Simulation summary

r2SCAN+rVV10 gives initially bare Cu(111), after adsorbing 27.3 O per nm² (0.66 nm² cell) (remark: a rebuilt layer, which a real surface needn't reach) a mean net Bader charge on added O coordinated to 4 Cu and lying more than 0.6 Å below at least one of them of -1.12 e and a mean oxygen–copper bond length for added oxygen that is 4-fold coordinated by copper and sits over 0.6 Å below at least one of those atoms of 1.898 Å.